Simulation summary

r²SCAN+rVV10 run on low-k organosilicate glass (SiCOH) with a 1:1 CH3:Si ratio (Si₂₂C₂₂O₃₃H₆₆ supercell), reaction Si-O + H2 → Si-H + H-O of one molecule with one Si-O bond, at one 1.63 Å bond picked for a low product, with the attacked Si bonded to 3 O and 1 C, and the leaving O to 2 Si at an angle of 135° to the bond (remark: this method missed its lab check on reaction energies; the glass is a bond-switching model) finished: reaction energy (from the free gas and the empty glass, negative if favourable) = 0.81 eV
r²SCAN+rVV10 run on amorphous Si3N4, reaction Si-N + HF → Si-F + H-N of one molecule with one Si-N bond, mean over 3 typical bonds (remark: this method missed its lab check on reaction energies; a learned potential made the glass; many such bonds gave no path; at some sites the attacked bond doesn't fully break) finished: reaction energy (from the free gas and the empty glass, negative if favourable) = 0.01 eV
rev-vdW-DF2 run on hydrogen loss from adsorbed HCO (HCO* → CO* + H*) on the Mo/Si-terminated (110) slab of tetragonal MoSi₂ (remark: not checked against measurements) finished: reaction energy (each species adsorbed separately) = -0.16 eV
optB88-vdW//r²SCAN+rVV10 run on clean Cu(111), reaction HfCl4 → HfCl3* + Cl* at a full inhibitor layer of CF3COOH (bound by CF3COOH → C2O2F3* + ½ H2; 6.1 per nm²), 1.48 nm² cell (remark: not checked against measurements; the inhibitors move aside, over an unknown barrier) finished: reaction energy (from the separated reactants to the adsorbed products) = -0.18 eV
r²SCAN+rVV10//rev-vdW-DF2 run on bond scission in CNH₂* to give NH₂* and a carbon adatom on the Al-terminated (110) facet of γ-TiAl (remark: not checked against measurements; the slab's lower magnetic state isn't used) finished: reaction energy (each species adsorbed separately) = -0.80 eV
RPBE//rev-vdW-DF2 run on CHCCH* dissociation to CHC* + CH* on Si-precovered NiSi(111) (Ni/Si termination, 10.4 Si adatoms nm⁻²), 1.16 nm² cell (remark: not checked against measurements; the surface itself rearranges) finished: reaction energy (each species adsorbed separately) = -0.09 eV
optB88-vdW//r²SCAN+rVV10 run on Si(100)-(2×1), with one H on each dimer atom, reaction Si-H* + Hf(MeCp)2Me(OMe) → Si-Hf(MeCp)2Me* + MeOH (Hf(MeCp)2Me(OMe) = methoxo(methyl)bis(methylcyclopentadienyl)hafnium), 1.18 nm² cell (remark: not checked against measurements) finished: reaction energy (from the separated reactants to the adsorbed products) = 0.53 eV, reaction energy (from the separated reactants to the separated products) = 0.74 eV, desorption energy of the gaseous product = 0.21 eV
RPBE//rev-vdW-DF2 run on *CH₃C(C)N → *CH₃CC + *N over Co(0001) (remark: not checked against measurements) finished: reaction energy (each species adsorbed separately) = -0.13 eV
r²SCAN on r²SCAN+rVV10 geometries run on HfAl₂O₅ with an amorphous structure, reaction Hf-O + HF → Hf-F + H-O of one molecule with one Hf-O bond, at one 2.29 Å bond picked as typical, with the attacked Hf bonded to 7 O, and the leaving O to 3 Hf at angles of 94° and 103° to the bond (remark: the same calculation in r2SCAN+rVV10 missed its lab check on reaction energies; a learned potential made the glass; other bonds change too; the search is unsure in glasses with a metal; the molecule falls apart with no barrier) finished: reaction energy (from the free gas and the empty glass, negative if favourable) = -0.55 eV
RPBE//r²SCAN+rVV10 run on α-cristobalite SiO₂(101) at a hydroxyl coverage of 4.9 nm⁻² (one OH per silanol Si), reaction O-SiH(NMe2)2* + NH2 → O-Si(NMe2)2* + NH3 (hydrogen abstraction by a radical; following O-H* + SiH(NMe2)3 → O-SiH(NMe2)2* + HNMe2; the grafted Si is bonded to one O of the surface), 1.63 nm² cell (remark: not checked against measurements) finished: reaction energy (from the separated reactants to the separated products) = -0.80 eV, reaction energy (from the separated reactants to the adsorbed products, before desorption) = -1.03 eV, desorption energy of the gaseous product = 0.23 eV
rev-vdW-DF2 run on reaction of adsorbed cyclo[C(CHC)CHCHCHCHCH] with adsorbed O to adsorbed cyclo[C(CC)CHCHCHCHCH] and OH on Mo(111) (remark: not checked against measurements) finished: reaction energy (each species adsorbed separately) = 0.50 eV
rev-vdW-DF2//r²SCAN+rVV10 run on clean Ru(0001), reaction Si(nBu)(OH)3 → C4H11O3Si* + H* (by C-H scission; Si(nBu)(OH)3 = butyltrihydroxysilane), 1.01 nm² cell (remark: not checked against measurements) finished: reaction energy (from the separated reactants to the adsorbed products, with the surface annealed) = -1.67 eV
optB88-vdW//rev-vdW-DF2 run on the reaction CH3CCHCCH* → CH2CCHCCH* + H* on Al/Co-terminated CoAl(110) (remark: not checked against measurements) finished: reaction energy (each species adsorbed separately) = -0.22 eV
r²SCAN+rVV10//rev-vdW-DF2 run on reaction Ta(C₂H₅)F₄* + H* → TaF₄* + C₂H₆* on Al-terminated Al₃Ta(110) (remark: this method puts whole depositions too far uphill) finished: reaction energy (each species adsorbed separately) = -0.52 eV
r²SCAN+rVV10//rev-vdW-DF2 run on the reaction Co(iPr-amd)* → Co(CH3CH(CH3)NC(CH3)NC(CH3)CH3)* + H* on Co/Si-terminated CoSi(100), iPr-amd: N,N'-diisopropylacetamidinate (remark: this method puts whole depositions too far uphill; the energy of spin polarization is rev-vdW-DF2's; the slab's lower magnetic state isn't used) finished: reaction energy (each species adsorbed separately) = 0.14 eV
optB88-vdW//rev-vdW-DF2 run on AlH(CH₃)₂F* → Al(CH₃)₂F* + H* on F-precovered, Al-terminated RuAl(100) (13.0 F/nm²), 1.07 nm² cell (remark: this method puts whole depositions too far uphill; the surface itself rearranges; the layer rearranges into a higher form than its reference, and a lower one may exist; an adsorbed state may be short-lived) finished: reaction energy (each species adsorbed separately) = 0.53 eV
r²SCAN+rVV10 run on H-passivated GaN(0001), except at the reaction site, reaction CH3* + H* → CH4(g) (recombinative desorption) at two neighbouring top atoms (In-CH3 and Ga-H), H on three top atoms in four, 1.05 nm² cell (remark: not checked against measurements) finished: reaction energy (to the separated products) = 1.26 eV, reaction energy (to the adsorbed products, before desorption) = 0.94 eV, desorption energy of the gaseous product = 0.32 eV
RPBE//rev-vdW-DF2 run on reaction MoCp(NH)* → Mo(NH)* + (Cp)* on Mo/N-terminated β-Mo2N(001) (remark: this method puts whole depositions too far uphill; the program warned about an electronic state) finished: reaction energy (each species adsorbed separately) = 1.83 eV
RPBE//rev-vdW-DF2 run on surface step CHCHCHCHCHC* + O* → CCHCHCHCHC* + OH* on the (111) face of rhodium (remark: not checked against measurements) finished: reaction energy (each species adsorbed separately) = 0.09 eV
r²SCAN+rVV10//rev-vdW-DF2 run on decomposition of adsorbed SiH₂OCH(CH₂N(CH₃)₂)(CH₃) to adsorbed dmap and SiH₂ on silicon-terminated NiSi₂(111), dmap: 1-dimethylamino-2-propoxide (remark: not checked against measurements) finished: reaction energy (each species adsorbed separately) = -0.09 eV
r²SCAN+rVV10//rev-vdW-DF2 run on the reaction CH2CNH* → CH2CN* + H* on Si-terminated TaSi2(10-12) (remark: not checked against measurements) finished: reaction energy (each species adsorbed separately) = 0.22 eV
RPBE//r²SCAN+rVV10 run on hydroxylated α-Al₂O₃(0001) with 15.3 bridging OH/nm², reaction O-H* + O-MoCl4* → (O)2MoCl3* + HCl (later ligand exchange; following O-H* + MoCl5 → O-MoCl4* + HCl; the grafted Mo is bonded to one O of the surface), 1.37 nm² cell (remark: not checked against measurements; other bonds change too) finished: reaction energy (to the separated products) = 0.43 eV, reaction energy (to the adsorbed products, before desorption) = 0.18 eV, desorption energy of the gaseous product = 0.25 eV
RPBE//rev-vdW-DF2 run on the reaction CH2CH2I* → C2H4* + I* on Ni(111) (remark: not checked against measurements) finished: reaction energy (each species adsorbed separately) = -1.78 eV
PBE0-D3(BJ) on r²SCAN+rVV10 geometries run on silicon-rich hydrogenated amorphous silicon nitride (SiN:H) with 13% H (modelled as Si52N56H16), reaction Si-Si + H2O → Si-OH + H-Si of one molecule with one Si-Si bond, at one 2.5 Å bond picked as typical, with the attacked Si bonded to 3 N and 1 Si, and the leaving Si to 3 N and 1 Si at angles of 81°, 109° and 133° to the bond (remark: the same calculation in r2SCAN+rVV10 missed its lab check on reaction energies; the glass is a bond-switching model; the attacked bond doesn't fully break) finished: reaction energy (from the free gas and the empty glass, negative if favourable) = -0.49 eV